DFT results

formula  symmetry  functional  shear modulus [GPa]  Young's modulus [GPa]  Poisson ratio  density [g/cm³]  hydrostatic bulk modulus [GPa]  universal anisotropy index
Ta2Ru5Si  Pbam  r²SCAN  133  345  0.30  13  288  0.51